{"formula": "CaIr2O6(11-20) slab", "sg": "P-31m", "case": "7.9 Å film", "xc": "DFT-PBEsol", "calculated energy gap [eV]": 0.00}
{"formula": "Tl2Hg3Se4", "sg": "C2/c", "case": "Hg_{Tl}[0], 36-atom cell, from the pure elements", "xc": "DFT-r2SCAN", "E_form [eV]": 1.46}
{"formula": "HfW2TiO8", "sg": "Imm2", "case": "V_{O}[0] (site 1 of 4), 36-atom cell", "xc": "PBEsol+U", "electronic density of states near the Fermi level (within about 0.4 eV) [states/eV per atom]": 0.383}
{"formula": "Hf2TaSe4Te2", "sg": "C2/m", "case": "two-dimensional (2D) nanosheet, 1 layer", "xc": "r2SCAN+D3(BJ)", "electronic density of states near the Fermi level (within about 0.2 eV) [states/eV per atom]": 0.358}
{"formula": "CaY2Cu", "sg": "P4/mmm", "case": "Y_{i}[0], 32-atom cell, from the pure elements", "xc": "SevenNet-l3i5 (machine-learned potential)", "remark": "doubtful", "E_form [eV]": 1.56}
{"formula": "Ba2BiTaO6", "sg": "R-3", "case": "Cr substituting for Ta, 1 in 4", "xc": "DFT-r2SCAN", "remark": "doubtful: the moment doesn't fit the electron count, so bands are partly filled on this k-mesh", "net spin magnetization integrated over the cell [Bohr magnetons]": 1.461, "maximum atom-resolved spin moment [Bohr magnetons]": 1.566}
{"formula": "NaCoNi2O6", "sg": "C2/m", "xc": "HSE12s", "calculated smallest direct gap [eV]": 3.594}
{"formula": "Sr4GaBi", "sg": "C2/c", "case": "Ge substituting for Bi, 1 in 4", "xc": "DFT-PBEsol", "electronic density of states near the Fermi level (within about 0.4 eV) [states/eV per atom]": 0.771}
{"formula": "Y2Zn4GaAl3", "sg": "P-4m2", "case": "Y_{i}[0], 30-atom cell", "xc": "r2SCAN+SOC", "electronic density of states near the Fermi level (within about 0.4 eV) [states/eV per atom]": 0.294}
{"formula": "Ni6SnTe2(100) slab", "sg": "I4mm", "case": "3.7 Å film", "xc": "r2SCAN+SOC", "remark": "doubtful: it includes the strain energy of another functional's geometry", "E_surf [J/m^2]": 1.21}
{"formula": "AuAgCu2", "sg": "Pmmm", "case": "(110) surface, 4.4 Å film", "xc": "DFT-r2SCAN", "work function [eV]": 4.86}
{"formula": "SrTe2(100) slab", "sg": "I4/mcm", "case": "13.8 Å film", "xc": "DFT-PBEsol", "IP [eV]": 4.55}